Computed values

Calculations on Ba6PbSn2 (space group P-62m) with r2SCAN+rVV10 yield a computed bandgap energy of 0.00 eV.
Calculations on Ti2MoIn (space group F-43m) with r²SCAN yield a max. atomic moment of 1.41 μB, a saturation magnetization of 0.07 T, a spin polarization ratio at the Fermi energy (absolute value) of 8 % and an energy gain of the FM state over the most stable alternative spin configuration of -40 meV per magnetic atom.
Calculations on Eu3SnI8 (space group P-3m1) with GGA-PBEsol yield an energy to promote an f electron to empty band states (Hubbard-I limit) of 2.6 eV.
With r2SCAN+rVV10, we obtain for Cs2Sn2Se2S3 (space group R3) a V/N of 35.1 Å³/atom.
Calculations on Li2B2S5 (space group Cmcm) with r²SCAN yield a shear modulus of elasticity of 9 GPa and an E of 24 GPa.
With PBE force theorem, we obtain for Ba3Ir2O9 (space group R-3m) (transition: Néel) a θ_CW (magnetic force theorem) of -264 K.
With HSE, we obtain for IrPSe (space group P213) a computed bandgap energy of 2.19 eV.
Calculations on NaVWCl6 (space group P-31c) with r2SCAN+U+rVV10 yield a formation energy per atom of -1.45 eV atom⁻¹.